Calculated properties

[DFT-PBE] Ge5Si3 (P3m1), neutral Si-on-Ge antisite (site 1 of 5), 32-atom cell: mean outward shift of the defect site's first shell of neighbours = -0.038 Å, largest shift of a host atom = 0.047 Å
[DFT-PBE] quartz-type beryllium fluoride (#152), neutral vacancy on the Be sublattice, 27-atom simulation cell: mean outward shift of the defect site's first shell of neighbours = -0.054 Å, largest shift of a host atom = 0.578 Å
[DFT-PBE] fcc iridium, neutral vacancy, 27-atom simulation cell: mean outward shift of the defect site's first shell of neighbours = -0.031 Å, largest shift of a host atom = 0.031 Å
[DFT-PBE] WMoN₂ (#64), neutral vacancy on the Mo sublattice, 32-atom simulation cell: mean outward shift of the defect site's first shell of neighbours = -0.006 Å, largest shift of a host atom = 0.122 Å
[PBE+D3(BJ)] WMo₃S₆Se₂ (#156), neutral S on the Se site (next to 3 Mo), 36-atom simulation cell: mean outward shift of the defect site's first shell of neighbours = -0.030 Å, largest shift of a host atom = 0.031 Å
[DFT-r2SCAN] MgZn₃F₈ (#71), neutral vacancy on the Zn sublattice (site 1 of 2), 36-atom simulation cell: mean outward shift of the defect site's first shell of neighbours = 0.127 Å, largest shift of a host atom = 0.165 Å
[rev-vdW-DF2] WMoSe₂Te₂ (#156), neutral vacancy on the Se sublattice (next to 3 Mo), 24-atom simulation cell: mean outward shift of the defect site's first shell of neighbours = -0.041 Å, largest shift of a host atom = 0.049 Å
[DFT-r2SCAN] TiSi (Cmmm), neutral Ti vacancy, 32-atom cell: mean outward shift of the defect site's first shell of neighbours = -0.059 Å, largest shift of a host atom = 0.133 Å
[DFT-PBE] InGaAlN₃ (#156), neutral vacancy on the Al sublattice (site 1 of 2), 36-atom simulation cell: mean outward shift of the defect site's first shell of neighbours = 0.386 Å, largest shift of a host atom = 0.425 Å
[DFT-PBEsol] Zn₃InAlO₆ (#160), neutral vacancy on the Zn sublattice (site 2 of 3), 33-atom simulation cell: mean outward shift of the defect site's first shell of neighbours = 0.255 Å, largest shift of a host atom = 0.316 Å
[DFT-PBEsol] manganese sulfide (#166), neutral vacancy on the Mn sublattice, 28-atom simulation cell: mean outward shift of the defect site's first shell of neighbours = 0.109 Å, largest shift of a host atom = 0.140 Å
[DFT-PBEsol] SnSiC₂ (#156), neutral vacancy on the Si sublattice, 36-atom simulation cell: mean outward shift of the defect site's first shell of neighbours = 0.276 Å, largest shift of a host atom = 0.380 Å
[DFT (LDA)] AuCu₃Sn₄ (#5), neutral vacancy on the Cu sublattice (site 2 of 3), 32-atom simulation cell: mean outward shift of the defect site's first shell of neighbours = -0.071 Å, largest shift of a host atom = 0.158 Å
[DFT-PBE] InGa₅PAs₅ (#8), neutral vacancy on the Ga sublattice (site 3 of 5), 36-atom simulation cell: mean outward shift of the defect site's first shell of neighbours = -0.127 Å, largest shift of a host atom = 0.257 Å
[DFT-r2SCAN] Mg₄SSe₂Te (#8), neutral S on the Te site, 32-atom simulation cell: mean outward shift of the defect site's first shell of neighbours = -0.255 Å, largest shift of a host atom = 0.270 Å
[DFT-r2SCAN] GaAl₃P₄ (#1), neutral vacancy on the P sublattice (site 2 of 4), 32-atom simulation cell: mean outward shift of the defect site's first shell of neighbours = -0.189 Å, largest shift of a host atom = 0.261 Å